## Al (aluminum) (space group Fm-3m, cubic), (111) cleavage through a layer of substitutional Li on Al sites, 3.63 Li atoms/nm² (1 per 4 primitive surface cells), charge-neutral supercell, cleaved between atomic layers 2.30 Å apart
RPBE on rescaled r2SCAN geometries results
remark: not checked against measurements
W_sep(with Li) − W_sep(pure) per Li atom for rigid cleavage: -0.17 eV
maximum traction under rigid separation (estimated at the r2SCAN peak-traction opening): 10.3 GPa
relative change in peak traction compared with the pure crystal, estimated at the r2SCAN peak opening: -4.5 %